crystal & symmetry & system & theory & result & experiment \\
\hline
AgNb & Pm-3m, no. 221 & - & LDA (VWN) & density of states N(E) averaged over approximately E$_F$ ± 0.2 eV 0.885 states/eV per atom; average v$_F$ 3.680 10⁵ m/s & - \\
delta-hafnium nitride & - & - & DFT (PBEsol) & density of states N(E) averaged over approximately E$_F$ ± 0.2 eV 0.309 states/eV per atom; average v$_F$ 10.83 10⁵ m/s & - \\
tin arsenide & Fm-3m, no. 225 & on the lattice of SnSb & optB86b-vdW & density of states N(E) averaged over approximately E$_F$ ± 0.2 eV 0.476 states/eV per atom; average v$_F$ 11.25 10⁵ m/s; Hill shear modulus 22.10 GPa; modulus of elasticity (Hill average) 50.43 GPa; elastic stiffness c11 54.52 GPa; elastic stiffness c12 7.88 GPa & - \\
perovskite strontium cobaltite & - & -2.4% biaxial strain in the (001) plane & optB88-vdW & density of states N(E) averaged over approximately E$_F$ ± 0.2 eV 0.678 states/eV per atom; spin polarization around the Fermi energy -75.06 %; max. atomic spin moment m$_s$ 1.832 μ_B & unstrained SrCoO3 (cubic perovskite, Pm-3m): ordered moment = 2.1 μB (polycrystal, for Co, electrochemical synthesis) \\
ordered Ba$_{0.5}$Ca$_{0.5}$Sb$_2$ & Pm, no. 6 & -3% biaxial strain in the (100) plane & PW91 & density of states N(E) averaged over approximately E$_F$ ± 0.2 eV 0.252 states/eV per atom & - \\
Sr2ScReO6 & Fm-3m & +2.25% biaxial strain in the (001) plane & PW91 & density of states N(E) averaged over approximately E$_F$ ± 0.2 eV 0.426 states/eV per atom & - \\
bcc molybdenum & - & at 10 GPa & LDA (VWN) & density of states N(E) averaged over approximately E$_F$ ± 0.2 eV 0.627 states/eV per atom; average v$_F$ 8.107 10⁵ m/s & - \\
Sn$_2$Au$_3$Pd$_3$ & Pmm2, no. 25 & -0.8% biaxial strain in the (001) plane & r2SCAN+rVV10 & density of states N(E) averaged over approximately E$_F$ ± 0.2 eV 0.376 states/eV per atom & - \\
Pd$_5$La & P6/mmm, no. 191 & -3% biaxial strain in the (0001) plane & r2SCAN meta-GGA & density of states N(E) averaged over approximately E$_F$ ± 0.2 eV 0.660 states/eV per atom; E(ε) − E(0) 27.43 meV/atom; mean in-plane stress σ$_∥$ (positive = tensile) -8.696 GPa & - \\
Hf$_5$C$_4$N & R-3m, no. 166 & +3.6% biaxial strain in the (0001) plane & r2SCAN+rVV10 & density of states N(E) averaged over approximately E$_F$ ± 0.2 eV 0.133 states/eV per atom & - \\
Mo$_2$Re$_2$TaP$_5$ & Amm2, no. 38 & at 2.5 GPa & DFT (PBEsol) & density of states N(E) averaged over approximately E$_F$ ± 0.2 eV 0.506 states/eV per atom & - \\
Ag & Fm-3m & - & r2SCAN meta-GGA & density of states N(E) averaged over approximately E$_F$ ± 0.2 eV 0.258 states/eV per atom; average v$_F$ 14.69 10⁵ m/s; Hill shear modulus 29.75 GPa; modulus of elasticity (Hill average) 81.49 GPa; elastic stiffness c11 125.2 GPa; elastic stiffness c12 93.69 GPa & shear modulus = 30.3 GPa (293 K, isotropic aggregate), Young's modulus = 78 GPa (approximate), C11 = 124 GPa (fcc, 298 K), C12 = 90 GPa (fcc, single crystal) \\
ordered Hf$_{0.5}$Ti$_{0.5}$Ge & Cmmm, no. 65 & - & DFT (PBEsol) & density of states N(E) averaged over approximately E$_F$ ± 0.2 eV 0.480 states/eV per atom; average v$_F$ 3.831 10⁵ m/s & - \\
WTaS$_3$Se & P3m1, no. 156 & - & SCAN & density of states N(E) averaged over approximately E$_F$ ± 0.2 eV 0.413 states/eV per atom & - \\
PtPdSTe & R3m & - & DFT-LDA & density of states N(E) averaged over approximately E$_F$ ± 0.2 eV 0.560 states/eV per atom; average v$_F$ 5.551 10⁵ m/s & - \\
hcp lanthanum & P6$_3$/mmc, no. 194 & +3% biaxial strain in the (0001) plane, other dimensions held & r2SCAN meta-GGA & density of states N(E) averaged over approximately E$_F$ ± 0.2 eV 1.549 states/eV per atom & - \\